Computed values

compound & space group & method & bulk modulus [GPa] \\
\hline
La8AsP3Se4 & C2 & PET-OMAD-S (machine-learned potential) & 68 \\